{"formula": "HInO₂", "sg": "Pmn2₁, no. 31", "case": "(100)-oriented surface, 8.1 Å thick", "xc": "revPBE+D3(BJ)", "ionisation energy [eV]": 6.05}
{"formula": "Sc₇La", "sg": "P6̄m2, no. 187", "xc": "r2SCAN", "remark": "doubtful: the cell and its end members may not have kept one structure", "enthalpy of mixing ΔH_mix with respect to pure P63/mmc scandium and P63/mmc lanthanum [meV per atom]": 38.36}
{"formula": "AgAuMg₆", "sg": "P4/mmm, no. 123", "case": "neutral missing Ag atom, supercell of 32 atoms", "xc": "PBEsol", "average DOS within approximately ±0.4 eV of the Fermi level [states/eV per atom]": 0.340}
{"formula": "ordered Zr₀.₅Ti₀.₅N", "sg": "P4/mmm, no. 123", "case": "(110)-oriented surface, 8.9 Å thick", "xc": "PBE", "average DOS within approximately ±0.2 eV of the Fermi level [states/eV per atom]": 0.504}
{"formula": "Na2Cd3Se2S2", "sg": "Cmm2", "xc": "PBEsol", "formation energy from the elements [eV/atom]": -0.69}
{"formula": "D03 AlCu₃", "case": "(110)-oriented surface, 6.2 Å thick", "xc": "PBE", "electron work function [eV]": 4.65}
{"formula": "open-framework Si (Si24)", "case": "(001)-oriented surface, hydrogen-terminated film, 19.1 Å thick", "xc": "AM05", "E_vac − E_CBM [eV]": 3.78}
{"formula": "TiSi", "sg": "Cmmm, no. 65", "case": "(100)-oriented surface, 9.0 Å thick", "xc": "LDA", "electron work function [eV]": 4.10}
{"formula": "R8 Ge", "sg": "R3̄, no. 148", "xc": "PBEsol", "average DOS within approximately ±0.4 eV of the Fermi level [states/eV per atom]": 0.158}
{"formula": "FeB-type MnB", "case": "(001)-oriented surface, 6.1 Å thick", "xc": "r2SCAN", "net spin moment [μB per atom]": 1.26}
{"formula": "Al₃CuCo", "sg": "P3m1, no. 156", "case": "(112̄0)-oriented surface, 6.1 Å thick", "xc": "SevenNet-l3i5 (machine-learned potential)", "surface formation energy [J m⁻²]": 1.45}
{"formula": "NiZr₂As₂", "sg": "P6₃/mmc, no. 194", "xc": "MS2", "average DOS within approximately ±0.4 eV of the Fermi level [states/eV per atom]": 0.232}
{"formula": "NaBeAs", "sg": "P63/mmc", "case": "(11-20) surface, 9.6 Å film", "xc": "r2SCAN", "average nearest-neighbor distance [Å]": 2.387, "film thickness (nucleus to nucleus) [Å]": 7.969, "separation of the closest pair of atoms [Å]": 2.046}
{"formula": "ordered MoSe₀.₅Te₁.₅", "sg": "P3m1, no. 156", "case": "neutral missing Se atom, supercell of 24 atoms", "xc": "HSEsol", "remark": "doubtful: the step to a band edge, which was taken from another method's bands, may not hold here", "calculated HOMO-LUMO energy gap ΔE_HL [eV]": 0.000}
{"formula": "TaV₂TiO₈", "sg": "Pm, no. 6", "xc": "SCAN", "net spin moment [μB per atom]": 0.25}
{"formula": "Ba2Si", "sg": "Fm-3m", "case": "(111) surface, 9.3 Å film", "xc": "r2SCAN", "average nearest-neighbor distance [Å]": 3.474, "film thickness (nucleus to nucleus) [Å]": 7.098, "separation of the closest pair of atoms [Å]": 3.464}
{"formula": "GaTlSSe", "sg": "P3m1, no. 156", "case": "neutral missing Se atom (next to 3 Tl), 32-atom supercell, referenced to the pure elements", "xc": "PBE+D3", "remark": "doubtful: it includes the strain energy of another functional's geometry", "defect formation energy [eV]": 0.98}
{"formula": "orthorhombic tridymite (SiO₂)", "sg": "C222₁, no. 20", "case": "substitutional Al impurity at the Si site, 1 in every 12 substituted", "xc": "r2SCAN", "remark": "doubtful: it includes the strain energy of another functional's geometry", "substitutional energy [eV]": 2.75}
{"formula": "Sn₂AsBr", "sg": "Pmn2₁, no. 31", "xc": "rev-vdW-DF2", "formation energy from the elements [eV/atom]": -0.42}
{"formula": "BN", "sg": "Fmm2, no. 42", "case": "ultrathin sheet, 1-layer slab", "xc": "optB88-vdW", "remark": "doubtful: it includes the strain energy of another functional's geometry", "formation energy from the elements [eV/atom]": -1.48}
{"formula": "tetradymite-type Sb2SeTe2", "sg": "R-3m", "case": "sheet, 1 layer", "xc": "HSE06", "E_vac − E_CBM [eV]": 4.14}
{"formula": "AuAg9In2", "sg": "P4/mmm", "case": "Pb substituting for In, 1 in 4", "xc": "AM05", "remark": "doubtful", "average DOS within approximately ±0.4 eV of the Fermi level [states/eV per atom]": 0.304}
{"formula": "Al₂GaSb₃", "sg": "P3m1, no. 156", "case": "neutral missing Al atom (site 1 of 2), supercell of 24 atoms", "xc": "PBEsol", "average displacement of first-nearest-neighbor atoms away from the defect site [Å]": -0.326, "maximum change in position of a host atom [Å]": 0.403}
{"formula": "InGaO3", "sg": "R-3", "case": "(0001) surface, 19.1 Å film", "xc": "PBEsol", "remark": "doubtful: it includes the strain energy of another functional's geometry", "surface formation energy [J m⁻²]": 1.22}
{"formula": "HfSeS", "sg": "P3m1, no. 156", "case": "substitutional Ga impurity at the Hf site (site 1 of 2), 1 in every 8 substituted", "xc": "vdW-DF-cx", "remark": "doubtful", "net spin magnetization integrated over the cell [μ_B]": 0.406, "maximum local spin moment [μ_B]": 0.056}
{"formula": "ReSTe", "sg": "F-43m", "xc": "PET-MAD-S 1.6 (machine-learned potential)", "formation energy from the elements [eV/atom]": -0.46}
{"formula": "Zr₂InScN₄", "sg": "R3m, no. 160", "case": "substitutional Ga impurity at the In site, 1 in every 4 substituted", "xc": "r2SCAN", "average DOS within approximately ±0.4 eV of the Fermi level [states/eV per atom]": 0.196}
{"formula": "Hf₂SSeTe₂", "sg": "Pm, no. 6", "xc": "PBE+D3(BJ)", "average layer-to-layer distance [Å]": 6.324}
{"formula": "ordered W₀.₇₅Mo₀.₂₅Si₂", "sg": "Cmmm, no. 65", "case": "(010)-oriented surface, 11.8 Å thick", "xc": "LDA", "average DOS within approximately ±0.2 eV of the Fermi level [states/eV per atom]": 0.503}
{"formula": "CuAgBr₂", "sg": "R3m, no. 160", "xc": "PET-OMat-S (machine-learned potential)", "VRH shear modulus G [GPa]": 6.88, "E_VRH [GPa]": 19.32, "C11 [GPa]": 41.70, "C12 [GPa]": 25.62, "C13 [GPa]": 28.91, "C33 [GPa]": 60.54}
{"formula": "GaInZn₂Sc₂O₈", "sg": "Cm, no. 8", "xc": "PBE", "remark": "doubtful: it includes the strain energy of another functional's geometry", "formation energy referenced to the R3m phases of ScZnInO₄ and ScZnGaO₄ [meV per atom]": -3.309}
{"formula": "GeSiN2O", "sg": "Cm", "xc": "PBEsol", "volume per atom [A^3/atom]": 13.0}